Compound	Symmetry	Case	Method	Remark	Result
the reaction CH3CH2CH2* → CH3CH2CH* + H* on Mo/Si-terminated tetragonal MoSi2(110)	-	-	RPBE//rev-vdW-DF2	-	energy barrier for the surface reaction from the adsorbed initial state 0.78 eV
α-Al2O3	R-3c	interstitial Ta, net spin 0 μB at charge +3 and 1 μB at charge +2, in a metastable form at charge +2	r²SCAN	one charge is never the lowest (negative U); it has rearranged away from the named sites; such values missed their lab check	Franck–Condon shift dFC in charge state +3, from the geometry of charge state +2 1.18 eV; SHR in charge state +3, from the geometry of charge state +2 19; effective vibrational energy ħΩ of the charge +3 state along the +3/+2 configuration coordinate 52 meV; Franck–Condon shift dFC in charge state +2, from the geometry of charge state +3 1.13 eV; SHR in charge state +2, from the geometry of charge state +3 18; effective vibrational energy ħΩ of the charge +2 state along the +3/+2 configuration coordinate 52 meV
Ga on Ti's site in amorphous Ru50Ti50	-	mean over sites	PBEsol on r2SCAN geometries	not checked against measurements; a learned potential made the glass; only 1 site gave a value; sites were chosen for an easy hop of the host's atom	binding energy of the solute–V_Ti pair at neighbouring sites (positive = bound) 0.11 eV; migration barrier into a neighboring Ti vacancy 0.95 eV
CH3C(CH2)NCH–NiSi(010) adsorption system (nickel/silicon surface termination, Miller indices in the b < a < c setting)	-	-	rev-vdW-DF2	this method missed its lab check	formation energy E_f with respect to gaseous CH4, NH3 and H2 3.07 eV
amorphous indium gallium oxide with an atomic In:Ga ratio of 2:1	-	In atom (neighbours O at 2.13, 2.13, 2.15, 2.33 and 2.46 Å; nearest metal Ga at 2.93 Å; 1.96 Å from the defect) with the most spin in its sphere at an O vacancy (charge +1; the missing O was bonded to 2 In and 1 Ga; nearest metals In at 2.0 Å, Ga at 2.0 Å, In at 2.0 Å, In at 3.5 Å and In at 3.9 Å)	HSE06 on r2SCAN geometries	a learned potential made the glass; the structure isn't a minimum in HSE06; it may ionize in a larger cell; this form is never the stable one in HSE06	s-orbital spin population in the atom's PAW sphere 0.076 electrons; np↑ − np↓ within the atomic PAW sphere 0.043 electrons; spin-up minus spin-down d occupation in the atom's PAW sphere 0.009 electrons
(2×1)-reconstructed Si(001) with all other surface sites left bare	-	band of the Si-Cl stretch of Cl bonded to Si (one mode per cell) at the reacting site before the step Cl* + H* → HCl(g) (at neighbouring atoms of two dimers in one row (Si-Cl and Sn-H)), slab model with a cell area of 2.4 nm²	GGA-PBEsol	not checked against measurements; rough, from few k-points	IR intensity per cell summed over both in-plane directions 19 km/mol
amorphous In-Ga-Zn-O (In:Ga:Zn = 2:1:3)	-	Ga atom (bonded to 4 O; 3.53 Å from the defect) at an O vacancy holding one H (charge +1; as H on metal; the missing O was bonded to 1 Ga and 3 Zn; nearest metals Zn at 1.8 Å, Zn at 2.0 Å, Zn at 2.3 Å, Ga at 2.9 Å and Zn at 3.4 Å)	LAK on r2SCAN geometries	such values missed their lab check; a learned potential made the glass	⁷¹Ga quadrupolar coupling constant C_Q 5.4 MHz
(11-20) surface of wurtzite (P63mc) GaN	-	with H2O at Δμ = -1.5 eV (relative to the free molecule, 0 K), most stable termination located	r2SCAN+rVV10	this method missed its lab check	surface energy 1.34 J/m²
low quartz SiO2(10-10) with 7.6 vicinal silanols per square nanometre	-	etch step (*O)SiF3 + H2O(g) → *OH + SiF3(OH)(g) (H2O breaking the last Si-O back bond; once the site has reacted with 2 HF), lateral cell size: 1.31 nm²	HSE06-D3(BJ)//r2SCAN+rVV10	not checked against measurements	pre-reaction adsorption energy (negative = favorable) -0.67 eV; relative energy of the separated products (separated reactants = 0) 0.15 eV; overall reaction energy at the best site identified (reactants and products both separated) 0.07 eV; reaction energy before product desorption (relative to isolated reactants) -0.62 eV; E_des of the gaseous product 0.77 eV
short-circuited Pt(001)/BaTiO3(001)/Pt(001) capacitor with a tetragonal P4mm film	-	17 cation planes thick, ending in BaO, fcc Pt strained to fit the film, abrupt single-domain model, with Ca in place of all the outermost cations at its top interface, polarized away from the top interface, reached by spontaneous reversal from the opposite polarity	r2SCAN+rVV10	not checked against measurements	normal component of the electric field within the film (negative if directed against the polarisation) 0.7 MV/cm
OH-terminated m-ZrO2(-111) (4.5 bridging OH nm⁻²)	-	surface Zr atom (bonded to 6 O, and to N of the adsorbate; 1.2 Å below the adsorbate-free surface's top heavy atom) beside the adsorbed product of the step O-Zr(C5H5)(NMe2)2* + O3 → O-Zr(C5H5)(NMe2)(NMeCH2-OOOH)* (earlier: ZrCp(NMe2)3 binds at O-H and loses NMe2 as HNMe2), 0.75 nm⁻² coverage	PBEsol ΔSCF on r2SCAN+rVV10 geometries	its lab check passed, but had no case like this; the product may have lower forms; less sure for a transition metal in a compound	ΔBE(Zr 3d5/2) vs. the substrate peak 0.18 eV
m-hafnium oxide	-	Cu_i–In_Hf complex, charge 0, atom: O with 1 Cu at 2.05 Å, 3 Hf at 2.18 to 2.28 Å and 1 In at 2.31 Å, 2.1 Å from the defect	PBEsol ΔSCF on r2SCAN geometries	such values missed their lab check	O 1s XPS chemical shift vs. the equivalent site in the defect-free crystal 0.09 eV; ΔEB(O 1s) relative to the perfect-crystal O site average 0.33 eV
zinc-blende gallium phosphide	F-43m, cubic	H_i–V_P complex, charge 0, atom: Ga with 3 P at 2.38 to 2.56 Å and 1 Ga at 2.81 Å, 2.0 Å from the defect	HSE06 ΔSCF on r2SCAN geometries	such values missed their lab check, which had only other elements; one k-point can split like atoms by about 0.3 eV	change in gallium 2p binding energy from its perfect-crystal value -0.24 eV
reactant complex of the gas-phase abstraction Rh(Me-amd)(CO)2 + NH2 → Rh(CH3NC(CH2)NCH3)(CO)2 + NH3	-	doublet; Me-amd: N,N'-dimethylacetamidinate	ωB97X-D3(BJ)	-	C–H distance (bond broken in the reaction) 1.10 Å; MBO(C–H) for the bond broken during the reaction 0.93; N–H separation for the bond created by the reaction 2.71 Å; MBO(N–H) for the bond formed during the reaction 0.00
added Ag atom in a-Si4O5N2	-	cell average, taking the minimum-energy configuration from each cell	PBEsol on r2SCAN geometries	not checked against measurements; a learned potential made the glass; charge or spin leaves the guest in some cells; inside a band	ε(1+/2+) − Ev -0.83 eV
amorphous Si3N4 with NH2 and NH surface densities of 4.3 and 4.3 nm⁻²	-	etch step (*N)2(*NH)Si(NH2) + HF(g) + NH3(g) → (*N)(*NH)SiF(NH2) + *NH + NH3(g) (HF breaking the Si-N back bond (to *N), with NH3 as the proton's relay), Si site with initial Si-N bond lengths of 1.71, 1.71, 1.81 and 1.85 Å, cleavage of the 1.81 Å bond, 1.16 nm² surface cell	RPBE//r2SCAN+rVV10	not checked against measurements; a better way to the gas may need less; its edge-sharing tetrahedra may be unusually reactive; one patch of a glass that a learned potential made; one site of one small amorphous model; the surface is metastable, as it has a lower form	E_des of the gaseous product 0.17 eV
wurtzite aluminum nitride	P6_3mc, hexagonal	Au_i, defect charge of +1	r²SCAN	rough, as an atom is too loosely held to be harmonic	Au–N stretching force constant for the nearest N atom 22.4 eV/Å²; radial Au–N force constant kr (2nd closest neighbouring N atom) 13.2 eV/Å²; Au–Al stretching force constant for the nearest Al atom 15.6 eV/Å²; radial Au–Al force constant kr (2nd closest neighbouring Al atom) 9.9 eV/Å²
Al3Ru2	I4/mmm, tetragonal	anti-site disordering, degree of long-range order 0.50 on a scale from 0 (random) to 1 (ordered), ferromagnetic initial guess	r2SCAN on PBEsol geometries	a cell changed shape, which a film might not allow; this functional tends to overestimate metals' moments; relaxed without spin	mean absolute local magnetic moment 0.01 μB; max. abs. site magnetic moment 0.85 μB
GaP (F-43m) with Si on 6.25% of the Ga sites (1.5×10²¹ cm⁻³)	-	periodic array of neutral dopants, at the undoped r2SCAN lattice, no spin-orbit coupling	HSE06 on r2SCAN geometries	this method missed its lab check	computed Δ(EC − EV) on doping for the host-like band edges -0.083 eV
polar orthorhombic (Pca21) Hf0.5Zr0.5O2 with Ho on 18.8% of the cation sites and compensating vacancies on 4.69% of the O sites	-	stress-free, one quasi-random Hf13Zr13Ho6O61 cell	HSE	not checked against measurements; the polar phase is strongly distorted; a more distorted form of the stress-free polar phase is lower	direction-averaged optical permittivity 4.36
amorphous Ta2O5 with 4.7 OH per nm²	-	etch step *Ta + *OH + HBr(g) → *Ta-Br + H2O(g) (HBr turning OH into H2O), at a site with one Ta that starts bonded to O at 1.86, O at 1.90, O at 1.93, O at 1.97, O at 2.16 and O at 2.17 Å, 1.27 nm² cell	r2SCAN+rVV10	one patch of a glass that a learned potential made; the saddle covers only a later part of the step; the surface is metastable, as it has a lower form	zero-point correction to the activation barrier (from the start of the path) 0.01 eV; zero-point vibrational energy (ZPVE) contribution to the transition state energy relative to isolated reactants 0.15 eV
the reaction SiFI3* → SiFI2* + I* on Si/Ti-terminated C54-TiSi2(131) (axes a < b < c)	-	-	harmonic transition-state theory on r2SCAN+rVV10//rev-vdW-DF2	the same calculation in rev-vdW-DF2 missed its lab check on barriers; an adsorbate has partly split; close to its periodic image, so may depend on the cell's size; it probably has a faster way to split; no saddle, as the path falls straight to the products	log₁₀ of the forward rate constant kf (s⁻¹) at 200 °C 13.0; log₁₀ of the forward rate constant kf (s⁻¹) at 300 °C 13.1; log₁₀ of the forward rate constant kf (s⁻¹) at 400 °C 13.1
0.25 ML O(fcc)/Ir(111)-(2×2)	-	N atom (bonded to O and Co, and to Ir of the surface) of intact adsorbed Co(CO)3(NO), 0.98 nm⁻² coverage	PBEsol ΔSCF on r2SCAN+rVV10 geometries	not checked against measurements; partly dissociated, with a bond stretched by over 18%; at best metastable, as a reacted form is lower	N 1s CLS with the bare substrate's work function added, vs. gaseous Co(CO)3(NO) (N site bonded to O and Co) -2.80 eV
amorphous fluorinated silicon oxide (SiOF) with 7 at.% fluorine (simulation cell Si36F8O68)	-	reaction Si-O + H2S → Si-SH + H-O of one molecule with one Si-O bond, one bond chosen as representative, 1.62 Å long, coordination 4 O at the attacked Si and 2 Si at the leaving O, angle at that O 142°	PBE0-D3(BJ) on r2SCAN+rVV10 geometries	the glass is a bond-switching model	computed band gap at Γ of the host cell before the molecule is added 8.47 eV; computed HOMO–LUMO gap of the reactant-complex cell at Γ 6.11 eV; computed zone-centre energy gap of the cell at the reaction's saddle point 6.67 eV; computed Γ-point band gap of the product supercell 7.02 eV